With PBE0-D3(BJ), we obtain for the gas-phase reaction PtMe2(tmeda) → PtMe2 + tmeda (tmeda: tetramethylethylenediamine) a R(Pt-N_LG) in the reactant, LG = leaving group of 2.204 Å, a total bond order to the leaving ligand (Wiberg-Mayer analysis) of 0.45, a Bader fragment charge of the leaving ligand before dissociation of 0.26 e and a bond snapping energy (electronic, unrelaxed fragments) of 252 kJ/mol.